In$_2$Na$_2$GeSe$_6$ (Cc, monoclinic)
functional: revPBE
cell parameter a: 13.024 Å
unit-cell parameter b: 8.598 Å
lattice parameter c: 13.309 Å
crystallographic angle β: 108.09 deg

wurtzite-stannite CdCu$_2$SiS$_4$
functional: LDA
formation energy per atom: -0.57 eV/atom